Q: What does r2SCAN+U give for Ti4CO5 (C2/m)?
A: The average partial charge on titanium by Bader partitioning is 2.09 e, the average partial charge on carbon by Bader partitioning is -1.94 e and the average partial charge on oxygen by Bader partitioning is -1.28 e.

Q: What does r2SCAN+rVV10 give for La4Au3Sb8 (P-4m2)?
A: The average partial charge on lanthanum by Bader partitioning is 1.53 e, the average partial charge on gold by Bader partitioning is -0.70 e and the average partial charge on antimony by Bader partitioning is -0.50 e.

Q: What does r2SCAN give for LiNb(PO4)2 (C2/m)?
A: The average partial charge on lithium by Bader partitioning is 0.93 e, the average partial charge on niobium by Bader partitioning is 3.03 e, the average partial charge on phosphorus by Bader partitioning is 3.91 e and the average partial charge on oxygen by Bader partitioning is -1.47 e.

Q: What does r2SCAN give for NdIrSi (P2_13)?
A: The average partial charge on neodymium by Bader partitioning is 1.62 e, the average partial charge on iridium by Bader partitioning is -2.48 e and the average partial charge on silicon by Bader partitioning is 0.86 e.

Q: What does r2SCAN+rVV10 give for AlTe (aluminium monotelluride) (P6_3/mmc)?
A: The average partial charge on tellurium by Bader partitioning is -1.34 e.

Q: What does r2SCAN give for Rb2VOF5 (I4mm)?
A: The average partial charge on rubidium by Bader partitioning is 0.92 e, the average partial charge on vanadium by Bader partitioning is 2.49 e, the average partial charge on oxygen by Bader partitioning is -0.83 e and the average partial charge on fluorine by Bader partitioning is -0.70 e.

Q: What does r2SCAN give for CaIrSi2 (Cmcm)?
A: The average partial charge on calcium by Bader partitioning is 1.41 e, the average partial charge on iridium by Bader partitioning is -2.25 e and the average partial charge on silicon by Bader partitioning is 0.42 e.

Task: estimate the r2SCAN result for CrRhAl5 (P4/mmm).
Answer: average partial charge on chromium by Bader partitioning 0.16 e, average partial charge on rhodium by Bader partitioning -4.14 e and average partial charge on aluminum by Bader partitioning 0.80 e

Task: estimate the r2SCAN result for Ti4Mn2In5 (P2/m).
Answer: average partial charge on titanium by Bader partitioning 1.07 e, average partial charge on manganese by Bader partitioning -0.90 e and average partial charge on indium by Bader partitioning -0.50 e

Q: What does r2SCAN give for D023 hafnium trialuminide (I4/mmm)?
A: The average partial charge on hafnium by Bader partitioning is 0.70 e and the average partial charge on aluminum by Bader partitioning is -0.23 e.

Q: What does r2SCAN give for ZrNb2W (P4/mmm)?
A: The average partial charge on zirconium by Bader partitioning is 0.69 e, the average partial charge on niobium by Bader partitioning is 0.06 e and the average partial charge on tungsten by Bader partitioning is -0.82 e.

Q: What does r2SCAN give for PdAsS (P2_13)?
A: The average partial charge on palladium by Bader partitioning is 0.15 e, the average partial charge on arsenic by Bader partitioning is 0.43 e and the average partial charge on sulfur by Bader partitioning is -0.58 e.

Task: estimate the r2SCAN result for Ca2PdO4 (Pbam).
Answer: average partial charge on calcium by Bader partitioning 1.56 e, average partial charge on palladium by Bader partitioning 1.43 e and average partial charge on oxygen by Bader partitioning -1.14 e

Q: What does r2SCAN give for LaZn2Ga2 (P4/nmm)?
A: The average partial charge on lanthanum by Bader partitioning is 1.47 e, the average partial charge on zinc by Bader partitioning is -0.28 e and the average partial charge on gallium by Bader partitioning is -0.45 e.

Q: What does r2SCAN give for C14 SrMg2?
A: The average partial charge on strontium by Bader partitioning is 1.18 e and the average partial charge on magnesium by Bader partitioning is -0.59 e.

Task: estimate the r2SCAN result for Li2SnF6 (lithium hexafluorostannate) (P4_2/mnm).
Answer: average partial charge on lithium by Bader partitioning 0.92 e, average partial charge on tin by Bader partitioning 2.84 e and average partial charge on fluorine by Bader partitioning -0.78 e